Simulation summary

crystal & system & method & remark & mean adsorption energy per F atom (F taken from gaseous HF minus ½ H2, negative if exothermic) [eV] \\
\hline
a layer of atomic F on the Cu(100) surface & 5.1 F atoms/nm² & rev-vdW-DF2 & this method missed its lab check on pure metals & -0.35 \\